We ran DFT-PBEsol on NPPbZn(112̄0) surface (P3m1) (3.8 Å film) and found that its surface energy is 0.48 J/m2.
When B1 magnesium selenide(001) surface (5.4 Å film) is calculated with SCAN (remark: doubtful: it includes the strain energy of another functional's geometry), the surface energy is 0.35 J/m2.
When a (010)-oriented surface of tantalum pentoxide (Ta₂O₅) (Pmmn) (6.5 Å film) is calculated with DFT-PBE, the surface energy is 0.70 J/m2.
We ran DFT-PBE on Al₂InMgSi₂(100) surface (Pmn2₁) (7.9 Å film) (remark: doubtful: it includes the strain energy of another functional's geometry) and found that its surface energy is 0.64 J/m2.
When Ge₂MoRu(100) surface (P2₁) (4.9 Å film) is calculated with DFT-PBEsol, the surface energy is 1.95 J/m2.
When the (010) surface of Ba3P4 (Fdd2) (18.3 Å film) is calculated with CHGNet 0.3.0 (machine-learned potential), the surface energy is 0.16 J/m2.
As measured, GaAs (zinc-blende, F-43m) has a surface energy of 0.86 J/m² ((110) face). We ran WC on a (0001)-oriented surface of gallium arsenide (GaAs) (R3̄m) (13.3 Å film) (remark: doubtful: it includes the strain energy of another functional's geometry) and found that its surface energy is 1.20 J/m2.
Experimentally, SiO2 (amorphous) has a mean surface energy of 0.259 J/m² (296 K, surface in air, HF solution calorimetry). When alpha-cristobalite silica(001) surface (P4₁2₁2) (10.6 Å film) is calculated with PBE+D3(BJ) (remark: doubtful: it includes the strain energy of another functional's geometry), the surface energy is 2.09 J/m2.
When C₂TaTi(112̄0) surface (R3̄m) (7.7 Å film) is calculated with MACE-MPA-0 (machine-learned potential), the surface energy is 3.10 J/m2.
When ordered PtGe₀.₅Si₀.₅(100) surface (Pmn2₁) (5.4 Å film) is calculated with DFT (LDA), the surface energy is 1.63 J/m2.
We ran PBEsol+D3(BJ) on the (11-20) surface of InBPAs (P3m1) (7.4 Å film) (remark: doubtful: it includes the strain energy of another functional's geometry) and found that its surface energy is 0.62 J/m2.
We ran DFT-r2SCAN on SeTa₂(100) surface (P4/nmm) (6.7 Å film) (remark: doubtful: it includes the strain energy of another functional's geometry) and found that its surface energy is 2.03 J/m2.
In the lab, Co (Fm-3m) shows a mean surface energy of 2.282 J/m² (high temperature, near melting point). We ran DFT-r2SCAN on fcc cobalt(111) surface (16.2 Å film) and found that its surface energy is 2.41 J/m2.
When Au₄V(110) surface (I4/m) (9.2 Å film) is calculated with SevenNet-l3i5 (machine-learned potential), the surface energy is 0.82 J/m2.
We ran DFT-PBEsol on a (101̄0)-oriented surface of tungsten mononitride (WN) (P6₃mc) (5.0 Å film) and found that its surface energy is 1.40 J/m2.
We ran DFT-PBE on the (001) surface of rock-salt ScN (Fm-3m) (6.7 Å film) (remark: doubtful: it includes the strain energy of another functional's geometry) and found that its surface energy is 1.17 J/m2.
We ran DFT-r2SCAN on a (001)-oriented surface of niobium digermanide (NbGe₂) (I4/mmm) (8.5 Å film) (remark: doubtful: it includes the strain energy of another functional's geometry) and found that its surface energy is 1.24 J/m2.
We ran RPBE on WC-type niobium nitride(112̄0) surface (4.4 Å film) (remark: doubtful: it includes the strain energy of another functional's geometry) and found that its surface energy is 2.66 J/m2.
In experiments on CdO (Fm-3m), the mean surface energy is 0.5 J/m² (rough surface enthalpy from heat of dissolution of powder, heat of solution calorimetry). We ran optB88-vdW on the (110) surface of CdO (F-43m) (9.1 Å film) and found that its surface energy is 0.94 J/m2.
We ran SevenNet-l3i5 (machine-learned potential) on Al₅Cu₂Ni₂Pt(112̄0) surface (P3m1) (7.9 Å film) and found that its surface energy is 1.33 J/m2.
We ran MEAM (force field) on the (100) surface of Co6Pd (C2/m) (11.8 Å film) and found that its surface energy is 2.33 J/m2.
We ran DFT-PBE on tetragonal lead tungstate(001) surface (6.1 Å film) and found that its surface energy is 0.21 J/m2.
When AuPdZn₂(110) surface (Fm3̄m) (6.6 Å film) is calculated with DFT (LDA) (remark: doubtful: it includes the strain energy of another functional's geometry), the surface energy is 1.68 J/m2.
We ran MACE-MPA-0 (machine-learned potential) on the (10-10) surface of Sc2InN3 (P-3m1) (8.4 Å film) and found that its surface energy is 2.28 J/m2.
When the (010) surface of IrPd2 (Cmmm) (11.6 Å film) is calculated with PET-OMat-S (machine-learned potential), the surface energy is 2.31 J/m2.
When a (111)-oriented surface of lanthanum hexaboride (LaB₆) (Pm3̄m) (9.5 Å film) is calculated with PET-OMAD-S (machine-learned potential), the surface energy is 1.48 J/m2.
When a (001)-oriented surface of hafnium oxysulfide (HfOS) (P2₁3) (5.7 Å film) is calculated with DFT-PBEsol, the surface energy is 1.38 J/m2.
We ran DFT-PBE on Ge₂NiPd(010) surface (Pmc2₁) (18.0 Å film) (remark: doubtful: it includes the strain energy of another functional's geometry) and found that its surface energy is 1.36 J/m2.
When a (110)-oriented surface of boron nitride (BN) (F4̄3m) (7.6 Å film) is calculated with DFT-PBE (remark: doubtful: it includes the strain energy of another functional's geometry), the surface energy is 3.10 J/m2.
We ran EAM (force field) on MoTaW(110) surface (I4mm) (4.5 Å film) and found that its surface energy is 2.21 J/m2.
As measured, AlHO2 (boehmite, Cmcm) has a mean surface energy of 0.5 J/m² (surface enthalpy). We ran PET-MAD-S 1.6 (machine-learned potential) on a (010)-oriented surface of diaspore (AlHO₂) (Pnma) (7.1 Å film) and found that its surface energy is 1.89 J/m2.
When the (111) surface of Ru (Fm-3m) (6.5 Å film) is calculated with optB88-vdW (remark: doubtful: it includes the strain energy of another functional's geometry), the surface energy is 2.50 J/m2.